Simulation summary

| Compound | Functional | Remark | Result | experiment |
|---|---|---|---|---|
| film of KPrS2(10-14) [R-3m] on GeO2(100) [P4_2/mnm] | r2SCAN+rVV10 with HSE06 band edges | 4f levels left out | band offset VBM(KPrS2) − VBM(GeO2) 1.43 eV; band offset CBM(KPrS2) − CBM(GeO2) 0.757 eV | - |
| LaOI/BiOBr vdW heterojunction | HSE06 with r2SCAN's spin-orbit shift | - | calculated band gap of BiOBr 3.08 eV; calculated band gap of LaOI 4.50 eV | - |
| film of XeF2(110) [I4/mmm] on GaN(110) [F-43m] | r2SCAN+rVV10 with HSE06 band edges | - | band offset VBM(XeF2) − VBM(GaN) -0.793 eV; band offset CBM(XeF2) − CBM(GaN) 0.0830 eV | - |
| Rh(111) [Fm-3m]/AlPO4(0001) [P3_121] interface | r2SCAN+rVV10 | this method failed a lab check: work of separation | work of separation per unit area 1.27 J m-2 | - |
| R-3m RbTbS2(10-14) on Fd-3m Si(110), fit 2 | r2SCAN+rVV10 with HSE06 band edges | 4f levels left out | band offset VBM(RbTbS2) − VBM(Si) -1.70 eV; band offset CBM(RbTbS2) − CBM(Si) 0.313 eV | - |
| Rb2O(100) [Fm-3m]/Cu2ZnSnS4(100) [I-4] interface | r2SCAN+rVV10 | - | work of separation per unit area 0.802 J m-2; shortest film–substrate distance 3.13 Å; dipole potential step across the interface -3.27 eV | - |
| AlOCl on WTe2 | r2SCAN+rVV10 with HSE06 band edges | - | band offset CBM(AlOCl) − CBM(WTe2) 2.14 eV | - |
| Cu2GeTe3(101) [Imm2]/SrSiO3(10-1) [C2/c] interface | r2SCAN+rVV10 | - | shortest film–substrate distance 1.96 Å; dipole potential step across the interface 0.403 eV | - |
| Pnma SnSe(100) on P-3m1 BaMg2Sb2(0001) | r2SCAN+rVV10 with HSE06 band edges | - | band offset VBM(SnSe) − VBM(BaMg2Sb2) -0.551 eV; band offset CBM(SnSe) − CBM(BaMg2Sb2) -0.734 eV | - |
| C(0001) [P6_3/mmc]/HfO2(111) [Fm-3m] Schottky contact | r2SCAN+rVV10 with HSE06 band edges | this method failed a lab check: a barrier's change between two metals on one substrate | n-type SBH 1.83 eV; p-type SBH 3.60 eV | the interface of C with HfO2: conduction band offset = 2.7 eV (in size, 120 C ALD film on H-terminated diamond), valence band offset = 2.6 eV (C's edge is the higher, 120 C ALD film on H-terminated diamond) |
| SnO2(101) [P4_2/mnm]/PbO(100) [Pbcm] interface | r2SCAN+rVV10 | - | work of separation per unit area 0.453 J m-2; shortest film–substrate distance 3.03 Å; dipole potential step across the interface 0.773 eV | - |
| Ti3Hf on amorphous ZrO2 | r²SCAN | a learned potential made the glass; this method failed a lab check: effective work function on HfO₂ | metal gate effective work function 3.73 eV | - |
| film of FeS2(100) [Pa-3] on GaAs(100) [F-43m] | r2SCAN+rVV10 with HSE06 band edges | - | band offset VBM(FeS2) − VBM(GaAs) -1.33 eV; band offset CBM(FeS2) − CBM(GaAs) -0.401 eV | - |
| NdNbO4(110) [C2/c]/ZnO(10-10) [P6_3mc] interface | r2SCAN+rVV10 | - | work of separation per unit area 1.40 J m-2; shortest film–substrate distance 1.96 Å; dipole potential step across the interface -1.68 eV | - |
| Fm-3m Au(110) on Cmcm BaCu4S3(011), fit 2 | r2SCAN+rVV10 | this method failed a lab check: work of separation | work of separation per unit area 1.38 J m-2 | - |
| P63mc AlN(10-10) on Fm-3m CsF(100) | r2SCAN+rVV10 with HSE06 band edges | - | band offset VBM(AlN) − VBM(CsF) 3.20 eV; band offset CBM(AlN) − CBM(CsF) 1.50 eV | - |